Computed values

ScInGe2O7 (C2, monoclinic), Ca_Sc, 1-in-4 replacement | DFT (r2SCAN) | unit cell dimension a 6.684 angstrom | cell parameter along the b axis 8.822 angstrom | unit-cell parameter c 4.907 angstrom | doped-site bond distance d_avg, averaged over the 6 nearest neighbours 2.389 angstrom | relative change in volume per atom 1.133 %
Rb2NaErF6 (Fm-3m), Cd substituting for Na, 1 in 4 | DFT (PBEsol) | unit cell dimension a 8.864 angstrom | doped-site bond distance d_avg, averaged over the 6 nearest neighbours 2.214 angstrom | relative change in volume per atom 1.382 %
PtCoO2 (R-3m), Ag substituting for Pt, 1 in 7 | DFT (r2SCAN) | unit cell dimension a 2.826 angstrom | unit-cell parameter c 17.91 angstrom | doped-site bond distance d_avg, averaged over the 2 nearest neighbours 2.100 angstrom | relative change in volume per atom 1.003 %
RbCuF3 (rubidium copper trifluoride) (Cmmm, orthorhombic), Na_Rb, 1-in-6 replacement | DFT (r2SCAN) | unit cell dimension a 8.248 angstrom | cell parameter along the b axis 8.246 angstrom | unit-cell parameter c 3.965 angstrom | doped-site bond distance d_avg, averaged over the 12 nearest neighbours 2.816 angstrom | relative change in volume per atom -3.446 %
Mn3P, (001) film, with a thickness of about 9 Å | DFT (PBEsol) (remark: not the ground state; doubtful) | unit cell dimension a 3.442 angstrom | cell parameter along the b axis 14.80 angstrom | avg. NN distance rNN 2.262 angstrom | distance between the outermost atomic planes 7.222 angstrom
Be3HgMg2Te6 (Cm) | hybrid DFT (HSE06) | unit cell dimension a 7.344 angstrom | cell parameter along the b axis 4.249 angstrom | unit-cell parameter c 21.51 angstrom | mass per unit volume 5.154 g cm⁻³ | avg. NN distance rNN 2.555 angstrom | average distance between Mg and its 4 nearest neighbours 2.734 angstrom
Au6AgSn (P-6m2, hexagonal) | DFT (r2SCAN) | unit cell dimension a 5.872 angstrom | unit-cell parameter c 4.857 angstrom
W (tungsten) | DFT (r2SCAN) | unit cell dimension a 3.170 angstrom; vs observed: a = 3.165 Å (α, bcc, 298 K)
La2YSb2 (P4/mbm) | DFT (r2SCAN) | unit cell dimension a 8.471 angstrom | unit-cell parameter c 4.444 angstrom
rhombohedral BiAlO3, Cu_Bi, 1-in-8 replacement | hybrid DFT (HSE06) | unit cell dimension a 5.325 angstrom | unit-cell parameter c 13.36 angstrom | relative change in volume per atom -1.251 %
Mg2Co3Ga (R-3m, rhombohedral) | DFT (r2SCAN) | unit cell dimension a 4.896 angstrom | unit-cell parameter c 12.07 angstrom
2H-silver nickelate (P6_3/mmc, hexagonal), Cd_Ag, 1-in-8 replacement | DFT (r2SCAN) | unit cell dimension a 2.940 angstrom | unit-cell parameter c 12.20 angstrom | doped-site bond distance d_avg, averaged over the 2 nearest neighbours 2.073 angstrom | relative change in volume per atom 0.918 %
MgZnMo2O8 (P2, monoclinic), Ta_Mo (site 1 of 2), 1-in-4 replacement | DFT (r2SCAN) | unit cell dimension a 4.673 angstrom | cell parameter along the b axis 5.711 angstrom | unit-cell parameter c 4.943 angstrom | doped-site bond distance d_avg, averaged over the 4 nearest neighbours 1.921 angstrom | relative change in volume per atom 0.841 %
Pd3Cu2In (C2/m, monoclinic), Cd_In, 1-in-6 replacement | DFT (r2SCAN) | unit cell dimension a 4.170 angstrom | cell parameter along the b axis 12.52 angstrom | unit-cell parameter c 6.682 angstrom | doped-site bond distance d_avg, averaged over the 14 nearest neighbours 2.904 angstrom | relative change in volume per atom -0.142 %
SrCo2Ga5 (Immm) | DFT (PBEsol) | unit cell dimension a 3.964 angstrom | cell parameter along the b axis 6.853 angstrom | unit-cell parameter c 9.940 angstrom
TaNb6 (I4/mmm) | DFT (r2SCAN) | unit cell dimension a 3.303 angstrom | unit-cell parameter c 23.13 angstrom
In6P5As (C2) | DFT (r2SCAN) | unit cell dimension a 13.28 angstrom | cell parameter along the b axis 5.936 angstrom | unit-cell parameter c 8.404 angstrom
NaGeSb (P63mc) | DFT (PBEsol) | unit cell dimension a 4.036 angstrom | unit-cell parameter c 11.65 angstrom | mass per unit volume 4.393 g cm⁻³ | avg. NN distance rNN 2.845 angstrom | minimum interatomic distance 2.697 angstrom
La3Ir7Rh2 (C2/m, monoclinic), Pd_Rh, 1-in-6 replacement | DFT (r2SCAN) | unit cell dimension a 9.285 angstrom | cell parameter along the b axis 5.360 angstrom | unit-cell parameter c 9.398 angstrom | doped-site bond distance d_avg, averaged over the 6 nearest neighbours 2.686 angstrom | relative change in volume per atom 0.115 %
Al2CO (aluminum monoxycarbide) (P-4m2, tetragonal), Ge_C, 1-in-8 replacement | DFT (r2SCAN) | unit cell dimension a 3.357 angstrom | unit-cell parameter c 4.119 angstrom | doped-site bond distance d_avg, averaged over the 4 nearest neighbours 2.267 angstrom | relative change in volume per atom 4.625 %
Ti3Sn (Pm-3m, cubic), Zn_Sn, dopant: Zn, 12.5% | DFT (r2SCAN) | unit cell dimension a 4.135 angstrom | doped-site bond distance d_avg, averaged over the 12 nearest neighbours 2.873 angstrom | relative change in volume per atom -1.381 %
Lu2TaNbO8 (P2, monoclinic), Ti_Lu (site 2 of 2), 1-in-4 replacement | DFT (r2SCAN) | unit cell dimension a 4.921 angstrom | cell parameter along the b axis 5.713 angstrom | unit-cell parameter c 5.177 angstrom | doped-site bond distance d_avg, averaged over the 8 nearest neighbours 2.370 angstrom | relative change in volume per atom 2.519 %
Pd2Al (Pnma, orthorhombic), Mo_Pd (site 2 of 2), dopant: Mo, 6.25% | DFT (r2SCAN) | unit cell dimension a 5.383 angstrom | cell parameter along the b axis 4.113 angstrom | unit-cell parameter c 7.808 angstrom | doped-site bond distance d_avg, averaged over the 13 nearest neighbours 2.804 angstrom | relative change in volume per atom 0.495 %
La3Cu (Pnma, orthorhombic), Lu_La (15-fold site), 1-in-24 replacement | DFT (r2SCAN) | unit cell dimension a 7.144 angstrom | cell parameter along the b axis 10.43 angstrom | unit-cell parameter c 6.702 angstrom | doped-site bond distance d_avg, averaged over the 2 nearest neighbours 2.861 angstrom | relative change in volume per atom -0.927 %